Calculated properties

r2SCAN+rVV10 run on orthorhombic Sn₂STe in Pmn2₁, using the Ge₂STe cell parameters finished: calculated band gap = 0.00 eV